DFT results

Formula, Symmetry, Method, Remark, Crystal density [g cm⁻³], measured
Gd2Co7, R-3m, r2SCAN, -, 9.23, -
Pt3Ge, Imma, r2SCAN, -, 17.8, -
FeZn2, Cmcm, r2SCAN, -, 7.91, -
SrBi2ZrO6, R3, r2SCAN, elastically unstable, 7.25, -
C14H10N2O5Zn, P2/c, r²SCAN+rVV10, -, 1.85, -
Ca2Ag3InGe4, P-4m2, r2SCAN, -, 6.32, -
InSn2, I4/mmm, r2SCAN, elastically unstable, 7.21, -
NpAl2, Fd-3m, r2SCAN, -, 7.97, density 8.189 g/cm³ (X-ray density)
BaAgAuF6, C2, r2SCAN, -, 5.94, -
SrCa3Ru2O8, Iba2, r2SCAN, -, 5.00, -
LaMn2Si3, Cmcm, r2SCAN, -, 5.70, -
orthorhombic BaVS3, Cmc21, r2SCAN, elastically unstable, 4.05, "BaVS3 (hexagonal, P63/mmc): density 4.28 g/cm³ (X-ray diffraction)"
Fe7Ge, I4/mmm, r2SCAN, elastically unstable, 7.93, -
Sr3LaTi4O12, Amm2, r²SCAN+U, -, 5.42, -
Ca2La3Mg2, Cmmm, r2SCAN, -, 3.67, -
YAg2F6, C2/m, r2SCAN, elastically unstable, 4.94, -